GFN1-xTB (tight binding) gives InB$_{5}$As$_{6}$ (Amm2, orthorhombic) (remark: doubtful: it relaxed to a cell whose proportions differ from the given one's by over 8%) a density of states within about 0.4 eV of the Fermi level of 0.125 states/eV per atom.
DFT (r2SCAN) predicts that CrSb (P63/mmc) (started as wurtzite) has a density of states within about 0.4 eV of the Fermi level of 0.436 states/eV per atom, a spin polarisation near the Fermi level of 60.25 % and a largest spin moment on one atom of 3.460 μB. Experiment gives CrSb (hexagonal, P63/mmc) an ordered moment of 2.7 μB (for Cr, neutron diffraction).